compound & symmetry & system & method & remark & result \\
\hline
Pt5Ni6 & P1 & neutral Ni vacancy (site 5 of 6), 33-atom cell & HSEsol & - & density of states within about 0.4 eV of the Fermi energy 0.342 states/eV per atom; degree of spin polarisation around EF -34.03 %; net μ_spin per cell 22.83 μ_B; maximum local spin moment 1.284 μ_B \\
pyrochlore O7V2Y2 & - & Zn_{V} defect, substitution level 1/8 & r²SCAN & - & density of states within about 0.4 eV of the Fermi energy 0.190 states/eV per atom; degree of spin polarisation around EF 99.86 %; net μ_spin per cell 5 μ_B; maximum local spin moment 0.833 μ_B \\
BaCaMn2O5 & P4/mmm, #123 & v_{Mn}⁰ defect, 36-site supercell & r2SCAN+rVV10 & not the ground state & density of states within about 0.4 eV of the Fermi energy 0.129 states/eV per atom; degree of spin polarisation around EF 99.91 %; net μ_spin per cell 25 μ_B; maximum local spin moment 3.509 μ_B \\
AgBa4Li3Pd4Zn4 & R3m, #160 & - & HSE06 & - & density of states within about 0.4 eV of the Fermi energy 0.440 states/eV per atom; mixing energy relative to BaPdAgZn and BaPdLiZn in the R3m structure -5.077 meV per atom \\
Mg2PtSr & R3m, #160 & Fe_{Pt} defect, substitution level 1/8 & HSE06 & - & density of states within about 0.4 eV of the Fermi energy 0.491 states/eV per atom; degree of spin polarisation around EF -1.11 %; net μ_spin per cell 3.474 μ_B; maximum local spin moment 3.086 μ_B \\
CrPdPt2 & P4/mmm, #123 & - & r2SCAN-L & - & density of states within about 0.4 eV of the Fermi energy 1.135 states/eV per atom; degree of spin polarisation around EF 47.79 %; maximum local spin moment 2.893 μ_B \\
AlGa3Pt2Sc2 & Cm, #8 & - & r2SCAN+SOC & - & density of states within about 0.4 eV of the Fermi energy 0.361 states/eV per atom \\
CN2VW2 & P-6m2, #187 & - & AM05 & - & density of states within about 0.4 eV of the Fermi energy 0.352 states/eV per atom \\
Se5Sr4Y & I4/m, #87 & - & HSE06 & - & density of states within about 0.4 eV of the Fermi energy 0.243 states/eV per atom \\
Se4TaW & Pmma, #51 & - & r2SCAN+rVV10 & - & density of states within about 0.4 eV of the Fermi energy 0.433 states/eV per atom \\
N4ScZr4 & I4/m, #87 & C_{N} defect, substitution level 1/16 & r²SCAN & - & density of states within about 0.4 eV of the Fermi energy 0.344 states/eV per atom \\
HfSeTe & C2/m, #12 & H_{i}⁰ defect, 36-site supercell & SCAN+rVV10 & - & density of states within about 0.4 eV of the Fermi energy 0.199 states/eV per atom \\
Ge2NiTa6 & P-62m, #189 & - & LDA & doubtful: the average over energy may be far from the value at the Fermi level itself, and can even change the other way & density of states within about 0.4 eV of the Fermi energy 0.613 states/eV per atom \\
Ag3Sn & I4/mmm, #139 & - & HSE06 & - & density of states within about 0.4 eV of the Fermi energy 0.241 states/eV per atom \\
AuIn6Sr2 & P-3m1, #164 & Ag_{In} defect, substitution level 1/36 & r2SCAN+rVV10 & - & density of states within about 0.4 eV of the Fermi energy 0.476 states/eV per atom \\
Co3Fe2Pd3 & P3m1, #156 & Li_{Pd} defect (next to 6 Co and 6 Pd), 16.7% Li-doped & r²SCAN & - & density of states within about 0.4 eV of the Fermi energy 0.675 states/eV per atom; degree of spin polarisation around EF -56.86 %; net μ_spin per cell 24.31 μ_B; maximum local spin moment 3.040 μ_B \\